Relaxed structures from a DFT study of these cases:
- an O vacancy with added 2 H near the interface of orthorhombic Hf0.5Zr0.5O2(100) on amorphous SiO2
- an O vacancy near the interface of orthorhombic Hf0.5Zr0.5O2(100) on amorphous SiO2

They can include metastable forms and reference structures, such as a clean host or a free molecule. Learned potentials proposed many of the starting structures, and made any amorphous part.

A periodic cell (H2Hf25O173Si37Zr25, charge -1, net moment 1 μB), relaxed in r2SCAN:
262
Lattice="11.3069 0 0 0.0483 11.343 0 0 0 25.8547" pbc="T T T"
O 6.793 1.009 0.126
O 2.912 5.971 0.111
O 9.368 1.825 0.249
O 4.984 7.615 0.201
O 7.31 8.785 0.226
O 0.401 6.73 0.268
O 4.914 4.056 0.384
O 2.508 10.886 0.359
Zr 2.482 1.787 0.936
Zr 9.18 4.059 0.924
Hf 1.149 4.942 0.958
Hf 3.616 9.283 1.104
Zr 0.063 8.548 1.155
Hf 5.961 2.72 1.338
Zr 4.691 5.799 1.254
Zr 6.905 10.643 1.258
Hf 10.532 0.545 1.404
Hf 8.285 7.335 1.375
O 4.314 1.516 1.743
O 8.87 10.672 1.693
O 10.994 3.613 1.79
O 6.644 6.125 1.823
O 1.931 8.373 1.868
O 1.019 1.011 2.423
O 7.76 3.241 2.385
O 2.1 3.335 2.435
O 5.407 10.003 2.398
O 8.967 5.539 2.531
O 9.991 7.851 2.518
O 3.265 5.507 2.621
O 4.235 7.833 2.643
O 11.112 10.167 2.638
O 6.544 0.957 2.703
O 0.774 6.048 2.88
O 7.561 8.587 2.934
O 5.356 3.943 2.988
O 3.098 10.626 2.97
O 9.866 1.548 3.061
Zr 4.693 0.428 3.611
Zr 0.341 2.775 3.591
Zr 7.143 5.026 3.613
Zr 2.505 7.257 3.622
Zr 9.345 9.612 3.697
Hf 1.341 10.796 3.943
Hf 8.028 1.725 3.988
Hf 3.507 4.004 3.996
Hf 10.384 6.234 3.982
Hf 5.736 8.507 3.957
O 3.592 1.913 4.427
O 10.417 4.165 4.456
O 5.916 6.437 4.467
O 1.333 8.728 4.465
O 8.144 11.009 4.464
O 0.607 1.197 4.993
O 7.361 3.459 4.993
O 9.65 8.002 5.008
O 5.146 10.254 5.009
O 2.86 5.736 5.105
O 8.547 5.719 5.148
O 1.767 3.477 5.2
O 4.022 8.003 5.23
O 10.803 10.298 5.195
O 6.242 1.205 5.29
O 0.3 6.443 5.641
O 7.035 8.707 5.638
O 9.268 1.921 5.678
O 4.728 4.147 5.732
O 2.582 11.012 5.665
Zr 9.209 3.987 6.24
Zr 2.398 1.729 6.265
Zr 4.694 6.263 6.288
Zr 0.128 8.562 6.255
Zr 6.948 10.794 6.301
Hf 10.495 0.534 6.555
Hf 5.899 2.756 6.613
Hf 1.486 5.069 6.631
Hf 8.171 7.272 6.569
Hf 3.734 9.603 6.579
O 11.082 3.912 7.086
O 2.028 8.491 7.077
O 8.81 10.786 7.06
O 4.198 1.623 7.197
O 6.498 6.031 7.169
O 0.957 1.047 7.576
O 7.64 3.331 7.576
O 9.934 7.871 7.559
O 8.929 5.526 7.748
O 3.279 5.574 7.728
O 11.15 10.146 7.746
O 5.446 10.165 7.655
O 4.446 7.863 7.803
O 6.587 1.069 7.897
O 2.104 3.341 7.944
O 9.909 1.768 8.245
O 0.853 6.253 8.225
O 7.517 8.318 8.208
O 3.129 10.703 8.39
O 5.344 3.779 8.589
Zr 2.58 7.407 8.811
Zr 0.295 2.852 8.894
Zr 9.098 9.652 8.854
Zr 4.838 0.515 8.96
Zr 7.071 4.956 8.993
Hf 8.132 1.919 9.114
Hf 10.328 6.342 9.065
Hf 1.254 10.741 9.122
Hf 5.777 8.639 9.282
Hf 3.503 3.982 9.442
O 1.251 8.716 9.643
H 8.705 0.102 9.764
O 10.648 4.377 9.812
O 3.661 1.875 10.038
O 0.612 1.155 10.099
O 9.685 8.015 10.116
O 8.554 5.848 10.23
O 2.62 5.816 10.264
O 6.2 6.855 10.283
O 3.913 8.101 10.292
O 10.72 10.278 10.339
O 6.518 1.136 10.448
O 5.198 10.337 10.379
O 7.563 9.315 10.517
O 1.709 3.441 10.658
O 9.232 2.144 10.924
O 0.081 6.583 10.961
H 6.364 1.857 11.081
O 2.269 10.865 11.133
O 6.992 3.838 11.197
O 4.471 4.45 11.197
Zr 8.986 4.118 11.269
Hf 8.176 7.48 11.426
Zr 0.135 8.616 11.42
Zr 2.197 1.542 11.488
Zr 4.192 6.519 11.52
Hf 10.083 0.403 11.554
Hf 1.122 5.194 11.799
Zr 6.73 10.647 11.852
O 1.877 8.429 12.325
O 10.766 3.962 12.438
O 8.43 11.313 12.448
O 0.244 1.454 12.608
O 9.672 8.208 12.742
O 6.891 8.519 12.742
Hf 3.24 9.815 12.667
Hf 5.781 3.856 12.81
O 8.421 5.89 12.808
O 5.713 6.032 12.827
O 2.794 5.905 12.936
O 10.84 10.325 12.945
O 5.863 1.771 12.982
O 3.321 0.889 13.08
O 4.452 8.088 13.213
O 5.244 10.659 13.341
Si 0.132 2.856 13.368
O 1.717 3.307 13.372
O 0.507 6 13.639
Si 5.938 7.493 13.565
Si 4.798 0.86 13.786
Si 10.103 9.251 13.922
O 4.179 3.598 13.963
O 7.105 4.232 14.253
Si 7.851 5.653 14.332
Si 1.922 6.226 14.333
O 2.433 10.026 14.427
Si 2.762 3.617 14.64
O 10.809 2.763 14.803
O 6.846 6.932 14.809
O 0.038 8.707 14.8
O 8.934 9.525 15.036
O 2.262 7.522 15.224
O 2.32 4.993 15.327
Si 1.559 8.979 15.28
O 4.778 1.02 15.415
O 9.016 5.596 15.439
O 2.63 2.425 15.722
O 0.286 0.467 15.957
Si 10.923 1.915 16.162
Si 4.013 2.016 16.457
O 9.39 1.709 16.604
Si 9.018 9.166 16.638
O 4.858 3.399 16.684
O 1.395 9.558 16.799
Si 9.508 6.092 16.881
O 9.625 7.691 16.875
O 0.417 2.814 17.233
Si 0.319 10.707 17.159
O 7.399 3.226 17.32
O 10.861 5.292 17.261
O 10.101 10.158 17.33
O 7.548 9.289 17.365
Si 5.957 3.741 17.812
O 3.711 1.44 17.95
Si 8.611 2.33 17.866
O 8.54 5.669 18.084
Si 11.047 3.948 18.157
O 6.011 5.309 18.234
O 0.642 0.17 18.515
O 8.049 1.079 18.701
O 9.664 3.257 18.696
Si 6.946 9.018 18.87
Si 7.295 5.935 19.038
O 5.579 2.851 19.109
O 5.34 9.097 19.184
O 7.295 7.512 19.309
Si 4.303 1.906 19.401
O 0.701 4.291 19.387
O 1.264 6.913 19.677
O 0.545 9.423 19.938
O 7.663 10.077 19.851
Si 8.378 0.144 19.968
Si 0.235 10.997 19.98
O 4.819 0.601 20.174
O 9.98 11.223 20.171
O 3.318 2.692 20.437
O 7.471 5.153 20.438
Si 1.183 5.448 20.376
Si 1.478 8.274 20.539
O 3.024 8.758 20.482
Si 4.631 8.823 20.639
O 2.657 5.145 20.929
O 0.937 0.438 21.152
O 5.089 4.425 21.245
O 7.905 0.952 21.25
O 5.183 7.47 21.341
Si 3.582 3.951 21.46
Si 4.714 0.199 21.745
Si 6.599 4.671 21.712
O 0.193 5.531 21.654
O 5.051 9.963 21.716
O 0.918 8.012 22.041
O 3.254 0.462 22.302
O 7.219 3.303 22.281
Si 7.221 1.707 22.458
Si 1.689 0.661 22.551
O 5.737 1.085 22.631
O 6.538 5.824 22.846
Si 0.433 6.654 22.805
Si 5.479 7.053 22.885
O 3.371 3.698 23.047
O 1.397 2.137 23.145
O 4.114 6.684 23.638
O 1.288 10.894 23.648
O 10.389 6.731 23.666
O 6.181 8.262 23.72
O 8.139 1.407 23.755
O 1.643 6.286 23.787
Si 2.526 2.829 24.131
Si 2.85 6.955 24.653
O 3.339 1.689 24.916
O 2.691 8.476 25.164
Si 5.915 8.658 25.248
Si 1.208 11.049 25.24
Si 7.984 1.861 25.272
Si 10.23 6.39 25.257
O 1.917 3.544 25.496
O 10.744 4.751 25.504
O 7.486 3.36 25.624
O 5.254 10.082 25.646
O 0.647 1.173 25.756
O 8.686 5.837 25.785
O 9.733 7.935 25.844
O 11.256 10.205 25.843

A periodic cell (H2Hf25O173Si37Zr25, charge -1, net moment 1 μB), relaxed in r2SCAN:
262
Lattice="11.3069 0 0 0.0483 11.343 0 0 0 25.8547" pbc="T T T"
O 11.212 10.257 0.01
O 6.756 1.053 0.124
O 2.895 6.005 0.128
O 4.965 7.644 0.208
O 7.285 8.835 0.228
O 9.333 1.873 0.264
O 0.372 6.779 0.282
O 4.9 4.112 0.367
O 2.466 10.919 0.361
Zr 2.437 1.834 0.946
Zr 9.139 4.114 0.929
Hf 1.12 4.978 0.952
Hf 3.579 9.31 1.076
Zr 11.319 8.595 1.175
Hf 5.928 2.772 1.33
Zr 4.662 5.833 1.276
Zr 6.861 10.688 1.263
Hf 10.487 0.598 1.424
Hf 8.247 7.39 1.379
O 8.825 10.729 1.709
O 4.275 1.584 1.751
O 10.941 3.674 1.804
O 6.614 6.186 1.834
O 1.888 8.429 1.854
O 0.964 1.073 2.443
O 7.708 3.308 2.401
O 2.045 3.397 2.414
O 5.344 10.073 2.395
O 9.932 7.912 2.532
O 3.207 5.571 2.624
O 8.916 5.595 2.551
O 4.187 7.895 2.639
O 6.511 1.009 2.699
O 11.059 10.224 2.665
O 0.715 6.109 2.894
O 7.505 8.668 2.931
O 5.304 4.024 2.967
O 3.038 10.698 2.998
O 9.809 1.607 3.082
Zr 4.635 0.505 3.608
Zr 0.281 2.836 3.609
Zr 7.089 5.097 3.631
Zr 2.449 7.324 3.615
Zr 9.295 9.678 3.713
Hf 7.968 1.805 3.998
Hf 3.444 4.068 3.993
Hf 10.326 6.286 3.996
Hf 5.677 8.58 3.955
Hf 1.284 10.868 3.971
O 3.498 1.972 4.41
O 10.35 4.219 4.487
O 5.863 6.516 4.456
O 1.256 8.786 4.459
O 8.106 11.088 4.494
O 0.525 1.268 5.025
O 7.309 3.539 5.037
O 9.588 8.07 5.019
O 5.088 10.331 5.028
O 2.78 5.804 5.093
O 6.176 1.29 5.248
O 1.697 3.546 5.194
O 8.493 5.794 5.189
O 3.967 8.069 5.229
O 10.731 10.367 5.252
O 6.982 8.796 5.633
O 9.176 1.984 5.727
O 4.689 4.23 5.68
O 0.219 6.518 5.662
O 2.503 11.064 5.688
Zr 2.338 1.788 6.272
Zr 9.132 4.057 6.296
Zr 4.613 6.33 6.273
Zr 0.089 8.627 6.266
Zr 6.876 10.908 6.262
Hf 10.388 0.611 6.628
Hf 5.863 2.858 6.638
Hf 1.395 5.133 6.624
Hf 8.12 7.387 6.567
Hf 3.689 9.674 6.605
O 4.176 1.672 7.126
O 10.971 4.01 7.138
O 6.441 6.176 7.136
O 1.972 8.542 7.062
O 8.7 10.794 7.154
O 0.874 1.104 7.6
O 9.885 7.953 7.583
O 7.616 3.437 7.709
O 3.179 5.645 7.678
O 5.46 10.223 7.69
O 6.589 1.15 7.849
O 8.824 5.657 7.818
O 4.362 7.949 7.815
O 11.06 10.206 7.823
O 1.983 3.394 7.878
O 0.781 6.323 8.25
O 7.508 8.495 8.233
O 9.795 1.816 8.333
O 5.238 3.914 8.395
O 3.093 10.73 8.356
Zr 2.535 7.474 8.831
Zr 9.153 9.66 8.874
Zr 4.83 0.58 8.961
Zr 0.202 2.882 8.951
Zr 6.989 5.162 8.969
Hf 10.285 6.377 9.126
Hf 1.251 10.867 9.143
Hf 7.945 2.017 9.314
Hf 3.416 4.022 9.3
Hf 5.714 8.694 9.311
O 1.231 8.812 9.609
H 8.482 0.108 9.669
O 3.481 1.878 9.757
O 10.523 4.43 9.869
O 5.906 6.742 9.908
O 0.584 1.232 10.143
O 9.742 8.114 10.124
O 2.617 5.858 10.211
O 10.655 10.387 10.347
O 6.363 1.156 10.377
O 8.444 5.978 10.372
O 3.853 8.197 10.387
O 5.082 10.363 10.421
O 1.691 3.514 10.633
O 7.068 3.661 10.591
O 7.451 9.281 10.602
O 4.54 4.444 10.941
O 9.231 2.204 10.996
O 0.081 6.644 10.995
O 2.255 10.874 11.101
Zr 8.965 4.219 11.447
Zr 4.269 6.465 11.419
Zr 0.245 8.717 11.413
Zr 2.366 1.607 11.533
Hf 10.206 0.511 11.626
Hf 8.386 7.608 11.657
Zr 6.726 10.987 11.728
Hf 1.156 5.237 11.794
H 4.031 2.507 11.909
Hf 5.705 3.488 12.348
O 1.929 8.389 12.308
O 5.96 5.836 12.446
Hf 3.407 9.724 12.442
O 8.535 11.265 12.379
O 10.852 3.958 12.49
O 0.409 1.494 12.65
O 9.903 8.28 12.805
O 2.876 5.843 12.869
O 8.721 5.938 12.897
O 5.978 1.496 13.016
O 7.102 8.245 13.015
O 11.004 10.413 12.967
O 3.41 0.652 13.073
O 4.603 7.823 13.103
O 1.918 3.313 13.327
O 5.373 10.462 13.275
Si 0.313 2.895 13.411
O 7.524 3.875 13.422
Si 6.04 7.134 13.478
O 0.626 5.952 13.696
Si 4.868 0.611 13.812
O 4.498 3.711 13.922
Si 10.321 9.347 13.979
Si 7.923 5.281 14.171
Si 2.076 6.178 14.316
O 2.736 9.881 14.313
Si 3.042 3.629 14.543
O 6.718 6.303 14.729
O 0.255 8.789 14.833
O 11.041 2.743 14.863
O 9.124 9.589 15.059
O 2.423 7.459 15.215
Si 1.823 8.959 15.235
O 2.556 4.96 15.286
O 4.861 0.844 15.434
O 8.872 5.106 15.469
O 2.834 2.399 15.579
O 0.377 0.351 15.959
Si 11.08 1.827 16.182
Si 4.13 1.925 16.417
O 9.582 7.449 16.528
O 9.526 1.639 16.586
O 5.021 3.279 16.64
Si 9.175 9.016 16.598
Si 9.492 5.857 16.761
O 1.7 9.556 16.761
O 10.887 5.116 17.131
Si 0.501 10.569 17.146
O 0.565 2.685 17.299
O 7.509 3.135 17.327
O 7.739 9.186 17.386
O 10.357 9.84 17.357
Si 8.725 2.232 17.849
Si 6.064 3.646 17.81
O 3.737 1.424 17.917
Si 11.133 3.856 18.132
O 8.657 5.612 18.11
O 6.12 5.215 18.224
O 0.748 0.076 18.497
O 8.138 0.981 18.669
O 9.764 3.154 18.696
Si 7.072 8.949 18.874
Si 7.388 5.861 19.039
O 5.637 2.769 19.103
O 5.459 9.055 19.171
O 7.375 7.437 19.318
Si 4.32 1.871 19.379
O 0.735 4.304 19.365
O 1.314 6.901 19.678
O 7.771 10.01 19.87
Si 8.457 0.094 19.973
O 0.605 9.394 19.988
Si 0.318 10.969 19.974
O 4.774 0.546 20.157
O 10.067 11.217 20.167
O 3.355 2.68 20.418
Si 1.207 5.441 20.378
O 3.105 8.73 20.437
O 7.535 5.106 20.457
Si 1.562 8.249 20.549
Si 4.713 8.793 20.611
O 2.673 5.122 20.944
O 1.019 0.441 21.13
O 7.963 0.926 21.239
O 5.122 4.413 21.213
O 5.234 7.441 21.339
Si 3.618 3.935 21.449
Si 4.728 0.161 21.733
Si 6.626 4.647 21.713
O 0.207 5.536 21.65
O 5.107 9.934 21.698
O 1.03 7.981 22.061
O 7.235 3.275 22.281
O 3.289 0.405 22.359
Si 7.253 1.678 22.439
Si 1.722 0.659 22.555
O 5.767 1.059 22.585
Si 0.462 6.647 22.812
O 6.545 5.794 22.856
Si 5.495 7.032 22.891
O 3.424 3.686 23.042
O 1.438 2.148 23.127
O 4.114 6.682 23.633
O 10.41 6.771 23.664
O 6.186 8.245 23.732
O 1.249 10.929 23.659
O 8.136 1.398 23.767
O 1.643 6.248 23.817
Si 2.543 2.855 24.13
Si 2.851 6.96 24.65
O 3.334 1.722 24.947
O 2.691 8.489 25.142
Si 5.895 8.681 25.245
Si 7.957 1.895 25.271
Si 10.213 6.439 25.257
Si 1.162 11.095 25.25
O 1.898 3.584 25.477
O 10.713 4.795 25.507
O 7.462 3.398 25.615
O 5.225 10.106 25.629
O 0.611 1.221 25.765
O 8.662 5.891 25.79
O 9.706 7.982 25.841

A periodic cell (H2Hf25O173Si37Zr25, charge -2), relaxed in r2SCAN:
262
Lattice="11.3069 0 0 0.0483 11.343 0 0 0 25.8547" pbc="T T T"
O 6.805 1.03 0.105
O 2.928 5.991 0.119
O 9.383 1.85 0.24
O 4.998 7.63 0.198
O 7.324 8.812 0.212
O 0.415 6.763 0.267
O 2.517 10.91 0.348
O 4.941 4.098 0.357
Zr 2.483 1.819 0.938
Zr 9.188 4.093 0.922
Hf 1.16 4.97 0.965
Hf 3.626 9.311 1.103
Zr 0.068 8.575 1.171
Hf 5.973 2.755 1.319
Zr 4.705 5.82 1.269
Zr 6.917 10.67 1.255
Hf 10.537 0.576 1.412
Hf 8.292 7.371 1.374
O 4.325 1.558 1.726
O 8.879 10.707 1.685
O 10.994 3.648 1.79
O 6.656 6.168 1.822
O 1.94 8.405 1.856
O 1.025 1.047 2.425
O 7.761 3.281 2.375
O 2.1 3.375 2.408
O 5.403 10.043 2.388
O 8.97 5.573 2.527
O 9.989 7.886 2.522
O 3.259 5.547 2.621
O 4.24 7.866 2.636
O 6.562 0.987 2.674
O 11.111 10.203 2.652
O 0.769 6.082 2.873
O 7.562 8.644 2.912
O 5.356 3.996 2.955
O 3.098 10.664 2.964
O 9.869 1.587 3.056
Zr 4.701 0.48 3.6
Zr 0.343 2.812 3.599
Zr 7.15 5.069 3.62
Zr 2.511 7.298 3.63
Zr 9.354 9.642 3.712
Hf 8.031 1.776 3.981
Hf 3.507 4.047 3.995
Hf 10.382 6.264 3.991
Hf 5.737 8.55 3.955
Hf 1.348 10.837 3.957
O 3.571 1.952 4.388
O 1.319 8.765 4.446
O 10.411 4.195 4.462
O 5.924 6.482 4.457
O 8.162 11.057 4.465
O 0.592 1.236 5.001
O 7.369 3.504 4.993
O 9.651 8.039 5.008
O 5.151 10.304 5.008
O 2.854 5.781 5.1
O 6.229 1.258 5.213
O 1.763 3.518 5.178
O 8.546 5.764 5.155
O 4.029 8.047 5.22
O 10.797 10.334 5.232
O 0.3 6.49 5.628
O 7.045 8.755 5.607
O 9.248 1.945 5.686
O 4.745 4.205 5.689
O 2.579 11.04 5.656
Zr 2.406 1.76 6.264
Zr 9.2 4.027 6.275
Zr 4.706 6.316 6.291
Zr 0.149 8.598 6.266
Zr 6.939 10.879 6.252
Hf 10.478 0.58 6.601
Hf 5.908 2.811 6.609
Hf 1.478 5.106 6.625
Hf 8.165 7.337 6.582
Hf 3.76 9.659 6.606
O 2.041 8.528 7.048
O 4.228 1.623 7.111
O 11.062 3.977 7.103
O 8.77 10.792 7.132
O 6.503 6.134 7.188
O 0.962 1.077 7.577
O 7.638 3.398 7.607
O 9.943 7.933 7.558
O 3.283 5.61 7.709
O 8.935 5.596 7.749
O 5.518 10.222 7.665
O 6.654 1.115 7.791
O 4.46 7.923 7.79
O 11.139 10.194 7.806
O 2.074 3.38 7.879
O 9.891 1.826 8.249
O 0.853 6.318 8.192
O 7.56 8.493 8.181
O 3.153 10.695 8.356
O 5.319 3.776 8.471
Zr 2.59 7.452 8.804
Zr 0.299 2.862 8.92
Zr 9.183 9.667 8.869
Zr 4.92 0.574 8.962
Zr 7.09 4.981 9.043
Hf 10.344 6.367 9.075
Hf 8.091 1.984 9.207
Hf 1.321 10.814 9.166
Hf 5.787 8.691 9.325
Hf 3.491 4.005 9.357
O 1.281 8.771 9.631
H 8.776 0.158 9.683
O 3.567 1.858 9.788
O 10.741 4.442 9.89
O 0.617 1.202 10.111
O 9.718 8.078 10.071
O 2.56 5.867 10.237
O 8.609 5.899 10.245
O 6.32 6.96 10.245
O 6.51 1.115 10.314
O 3.945 8.103 10.264
O 10.737 10.312 10.349
O 5.14 10.353 10.404
O 7.581 9.472 10.46
O 1.762 3.473 10.63
O 9.257 2.178 10.954
O 6.995 3.861 10.956
O 4.568 4.611 10.953
O 0.075 6.652 10.963
O 2.332 10.897 11.131
Zr 8.993 4.166 11.31
Hf 8.188 7.558 11.421
Zr 0.204 8.658 11.431
Zr 2.381 1.615 11.538
Zr 4.133 6.543 11.53
Hf 10.182 0.46 11.571
Hf 1.076 5.19 11.731
Zr 6.728 10.999 11.747
H 3.956 2.646 11.947
O 1.955 8.419 12.285
O 8.521 11.312 12.412
Hf 5.657 3.671 12.535
O 10.809 3.918 12.463
O 0.368 1.445 12.621
O 5.704 5.931 12.707
O 9.727 8.264 12.709
Hf 3.327 9.826 12.654
O 8.479 5.918 12.765
O 6.943 8.391 12.767
O 2.767 5.839 12.906
O 5.943 1.605 12.991
O 10.932 10.355 12.953
O 3.362 0.726 13.17
O 4.482 8.009 13.2
O 5.337 10.571 13.334
Si 0.241 2.842 13.378
O 1.833 3.279 13.351
Si 5.959 7.353 13.509
O 0.483 5.99 13.61
Si 4.862 0.741 13.83
O 7.207 4.024 13.851
Si 10.148 9.291 13.901
O 4.34 3.724 14.064
Si 7.816 5.471 14.204
Si 1.899 6.174 14.306
O 2.512 9.947 14.434
Si 2.874 3.627 14.618
O 10.939 2.734 14.824
O 6.788 6.693 14.766
O 0.066 8.721 14.796
O 8.973 9.564 15.013
O 2.256 7.457 15.21
O 2.297 4.952 15.311
Si 1.602 8.932 15.267
O 8.894 5.347 15.414
O 4.856 0.964 15.455
O 2.72 2.409 15.682
O 0.314 0.394 15.966
Si 11 1.865 16.166
Si 4.073 1.988 16.453
O 9.452 1.685 16.584
Si 9.046 9.095 16.581
O 4.91 3.368 16.712
O 9.57 7.572 16.677
Si 9.464 5.971 16.776
O 1.45 9.496 16.802
O 10.844 5.202 17.152
Si 0.351 10.623 17.156
O 0.482 2.746 17.267
O 7.444 3.191 17.319
O 7.593 9.235 17.349
O 10.154 10.017 17.339
Si 8.663 2.292 17.844
Si 6.009 3.704 17.831
O 3.741 1.427 17.951
Si 11.075 3.917 18.118
O 8.588 5.645 18.084
O 6.058 5.271 18.254
O 0.651 0.114 18.505
O 8.102 1.037 18.675
O 9.705 3.22 18.686
Si 6.995 8.987 18.857
Si 7.347 5.909 19.039
O 5.633 2.809 19.129
O 5.388 9.079 19.179
O 0.701 4.329 19.349
O 7.336 7.485 19.314
Si 4.334 1.888 19.4
O 1.294 6.924 19.677
O 7.711 10.05 19.837
Si 8.408 0.125 19.961
O 0.565 9.415 19.982
Si 0.26 10.989 19.987
O 4.823 0.577 20.18
O 10.009 11.224 20.204
O 3.354 2.686 20.434
Si 1.196 5.455 20.362
O 7.518 5.142 20.451
O 3.064 8.761 20.467
Si 1.522 8.273 20.55
Si 4.673 8.814 20.631
O 2.668 5.132 20.91
O 0.98 0.453 21.135
O 7.901 0.944 21.228
O 5.11 4.443 21.224
O 5.21 7.46 21.34
Si 3.607 3.954 21.448
O 0.215 5.539 21.648
Si 6.619 4.669 21.708
O 5.086 9.95 21.716
Si 4.731 0.183 21.752
O 0.987 8.001 22.058
O 3.274 0.436 22.322
O 7.219 3.293 22.275
Si 7.236 1.697 22.449
Si 1.71 0.671 22.548
O 5.756 1.071 22.634
O 6.556 5.817 22.848
Si 0.467 6.65 22.811
Si 5.498 7.049 22.889
O 3.403 3.708 23.037
O 1.428 2.155 23.128
O 4.128 6.684 23.634
O 1.277 10.92 23.647
O 8.165 1.413 23.742
O 10.417 6.753 23.663
O 6.197 8.261 23.719
O 1.665 6.267 23.799
Si 2.547 2.852 24.127
Si 2.869 6.963 24.656
O 3.353 1.713 24.915
O 2.712 8.489 25.147
Si 5.925 8.674 25.245
Si 1.21 11.075 25.242
Si 8.002 1.881 25.26
Si 10.247 6.421 25.258
O 1.927 3.571 25.482
O 10.756 4.782 25.502
O 7.505 3.382 25.603
O 5.261 10.098 25.633
O 0.654 1.2 25.753
O 8.698 5.87 25.779
O 9.747 7.965 25.841
O 11.265 10.23 25.852
